DFT results

Br1 Mn1 Sb1 Se2 [Pnma, #62] was studied in r²SCAN+rVV10, where its mean Bader charge (Mn) equals 1.23 e, its mean Bader charge (Sb) equals 1.06 e, its mean Bader charge (Se) equals -0.81 e and its mean Bader charge (Br) equals -0.67 e.
Ag1 In6 Mg5 [Immm, #71] was studied in r2SCAN, where its width of hyperbolic range equals 0.00 eV and its mean interband ε2 from 800 to 2500 nm equals 27.
Within r2SCAN, As2 Bi2 Hf1 Zr3 [P3m1, #156] (remark: metallic, and in good metals electrons carry most of the heat) is found to have a bulk over shear modulus of 1.81, a longitudinal sound speed of 4.51 km/s, a transverse sound speed of 2.54 km/s, a mean sound speed of 2.83 km/s, a Debye temperature of 297 K and a minimum lattice thermal conductivity of 0.66 W/(m K).
Co1 Fe1 Mn14 [P4/mmm, #123] was studied in r2SCAN, where its bulk modulus equals 72 GPa.
Within r2SCAN, Al1 Cu1 Ir1 Nb1 [F-43m, #216] is found to have an electrons per atom (filled shells, Al 3p) of 2.5 and a band centre from the valence band top (filled shells, Al 3p) of -3.77 eV.
Ca2 La1 Mg1 N1 [P4/mmm, #123] was studied in r²SCAN+rVV10, where its volume equals 26 Å³/atom.
O12 Pu3 Rb2 Sc1 [C2/m, #12] was studied in r²SCAN+U, where its field gradient Vzz (Rb) equals 0.64 ×10²¹ V/m², its field gradient's asymmetry (Rb) equals 0.99, its quadrupole coupling size (Rb) equals 2.08 MHz, its highest NQR line (Rb) equals 1.20 MHz, its field gradient Vzz (Sc) equals 2.34 ×10²¹ V/m² and its field gradient's asymmetry (Sc) equals 0.53.
K1 Np2 Rh1 S4 [Cmcm, #63] was studied in r2SCAN, where its magnetic moment equals 0.0 μB/atom.
Within r2SCAN, La4 Sn3 Zr1 [I4/mcm, #140] is found to have a sizes of spin moments (with spin-orbit coupling, Zr) of 0.66 μB and a net spin moment (with spin-orbit coupling) of 2.16 μB per formula unit.
Within r2SCAN, the 193Ir Mössbauer spectrum of Ir1 Mn2 Si1 [F-43m, #216] is found to have an isomer shift against Ir metal (Ir) of 0.21 mm/s.
Within r2SCAN, Ag2 Au8 Ca1 [C2/m, #12] is found to have a plasma frequency of 5.82 eV, a rms Fermi velocity of 9.68 ×10⁵ m/s, a resistivity times mean free path of 14.6 ×10⁻¹⁶ Ω m², a lowest plasma frequency of 5.40 eV, a highest plasma frequency of 6.07 eV and a resistivity times mean free path along best axis of 13.3 ×10⁻¹⁶ Ω m².
Cs1 Li1 Sb1 Tl1 [R3m, #160] was studied in r²SCAN+rVV10, where its mean Bader charge (Cs) equals 0.69 e, its mean Bader charge (Li) equals 0.86 e, its mean Bader charge (Tl) equals -0.12 e and its mean Bader charge (Sb) equals -1.43 e.
Within r²SCAN+rVV10, Cl1 I2 Nb1 O1 [C2, #5] is found to have a mean Bader charge (Nb) of 2.33 e, a mean Bader charge (O) of -1.09 e, a mean Bader charge (I) of -0.32 e and a mean Bader charge (Cl) of -0.61 e.
Within r²SCAN+U, Ca1 Cu1 Ga1 La1 O5 [Cm, #8] is found to have an energy above hull of 40 meV/atom and a density of 5.54 g/cm³.
Ga1 Ir2 Si1 Sr2 [P4mm, #99] was studied in r2SCAN, where its bulk modulus equals 47 GPa.
Within r²SCAN+U, Na2 O9 Sr1 V3 [P2_1/c, #14] is found to have a formation energy of -2.6 eV/atom.
Within r2SCAN, Ca3Cu3(AsO4)4 [P21/c] is found to have an effective density of valence states at 300 K of 4.2e+20 per cm³, a distance to the next valence band of its spin of 0.00 eV and a distance to the valence top of the other spin of 0.27 eV.
Eu1 Ge2 La2 S8 [Cc, #9] was studied in r²SCAN+rVV10, where its magnetisation equals 0.26 T.
B2 Mo1 O12 Pb6 [Cmcm, #63] was studied in r²SCAN+rVV10 shifted to the HSE06 gap, where its refractive index at 589 nm (along a) equals 2.28, its refractive index at 589 nm (along b) equals 2.26 and its refractive index at 589 nm (along c) equals 2.26.
Within r²SCAN+rVV10, Tl2CuHgI6 [C2/m] is found to have a hole mass (at 3° from the normal to the bc plane) of 12 m_e and a hole mass (across that direction) of 1.3 m_e.
At2 H4 N1 [P4_2/nmc, #137] was studied in r²SCAN+rVV10, where its magnetic moment equals 0.0 μB/atom.
Within r2SCAN, Rh1 Zn1 [C2/m, #12] is found to have a unscreened plasma energy of free electrons of 5.27 eV, a least unscreened plasma energy over polarisations of 3.88 eV, a lowest plasmon of 13.10 eV, a plasmonic quality −ε1/ε2 at 633 nm of 0.21, a sunlight absorbed by an opaque piece of 35 % and a daylight through a 10 nm film of 17 %.
Within r2SCAN, Ga2 La1 Zn2 [I4/mmm, #139] is found to have a resistivity times mean free path along worst axis of 18.2 ×10⁻¹⁶ Ω m².
pyrargyrite (Ag3SbS3) [R3c] was studied in r2SCAN, where its electron mass (in the ab plane) equals 0.46 m_e and its electron mass (along c) equals 0.43 m_e.
Within r2SCAN, PbCdOCl2 [P21/c] is found to have an electrons per atom (filled shells, O 2p) of 5.1, a band centre from the valence band top (filled shells, O 2p) of -1.65 eV, an electrons per atom (filled shells, Cl 3p) of 5.6 and a band centre from the valence band top (filled shells, Cl 3p) of -1.88 eV.
Within r²SCAN+rVV10, K1 Sc1 Se1 Te1 [R3m, #160] is found to have an electron effective mass of 0.71 m_e.
Pt1 Sb1 Zr1 [Pnma, #62] was studied in r2SCAN, where its computed band gap with spin-orbit coupling equals 0.00 eV.
Within r²SCAN+rVV10, Cl6 Rb1 Tl2 Y1 [R3, #146] is found to have a volume of 33 Å³/atom.
Within r2SCAN, Mg1 Pt5 Sc6 [Immm, #71] is found to have an absorption of a small sphere in water (400 to 700 nm) of 27 μm²/μm³ and an absorption of a small sphere in water (700 to 1350 nm) of 5.9 μm²/μm³.
Within r²SCAN shifted to the HSE06 gap, perovskite NdRhO3 is found to have a refractive index at 589 nm (along a) of 3.04, a refractive index at 589 nm (along b) of 2.87 and a refractive index at 589 nm (along c) of 2.94.
Within r²SCAN+rVV10, CaTiBi3 [Pbcm] is found to have a states at the Fermi level of 0.46 per eV per atom.
Se2 Sr1 [I4/mcm, #140] was studied in r²SCAN+rVV10, where its electron density of states mass equals 1.8 m_e, its effective density of conduction states at 300 K equals 6.2e+19 per cm³, its distance to the next conduction band equals 0.73 eV, its hole mass equals 0.48 m_e, its hole density of states mass equals 0.61 m_e and its effective density of valence states at 300 K equals 1.2e+19 per cm³.